First-principles data

[PET-MAD-S 1.6+D3(BJ) (machine-learned potential)] rhombohedral AsKTe2 (R3m) (remark: without LO-TO splitting): highest zone-center phonon = 190 cm⁻¹
[HSE06] hexagonal yttrium(III) nitride (P63/mmc), +1.5% shear deformation between [1-100] and [11-20]: calculated band gap = 1.68 eV; vs lab value: unstrained YN (Fm-3m): band gap 1.5 eV
[r2SCAN] Sr3CaCl8 (Pm-3m): mean lattice thermal conductivity at 300 K = 1.448 W/(m K), mean lattice thermal conductivity at 300 K with a single isotope of each element = 1.452 W/(m K)
[vdW-DF3-opt2] orthorhombic Ca2N3P (Cmc21): volume = 13.8 Å³ per atom
[PBEsol] rhombohedral cadmium beryllium telluride Cd4BeTe5 (R3m): hole mass (harmonic mean over directions) = 0.190 m_e
[LDA] orthorhombic SrCaNi2Zn intermetallic (Imm2) (remark: doubtful: it includes the strain energy of another functional's geometry): formation energy = -0.17 eV per atom
[PET-OMat-S (machine-learned potential)] tetragonal cadmium tin selenide Cd4SnSe5 (I4/mmm) (remark: without LO-TO splitting): highest zone-center phonon = 147 cm⁻¹
[BEEF-vdW] hexagonal potassium scandium telluride KScTe2 (P63/mmc): bulk modulus = 30 GPa
[PBEsol] tetragonal palladium telluride Pd8Te (I4/mmm), -1% [001] uniaxial strain: density of states within about 0.2 eV of the Fermi level = 1.022 states/eV per atom, energy relative to the unstrained cell = 0.302 meV/atom, uniaxial stress, positive in tension = -0.695 GPa
[r2SCAN] orthorhombic niobium tungsten silicide Nb2WSi6 (C222): electron-phonon coupling constant λ = 0.311, electrons' mean free path at 300 K = 7.736 nm
[vdW-DF2] CdI2-type palladium ditelluride: lowest optical phonon at the zone centre (negative if imaginary) = 58.47 cm⁻¹
[WC] trigonal Al2As3B (P3m1), pressurized to 3 GPa: volume = 19.2 Å³ per atom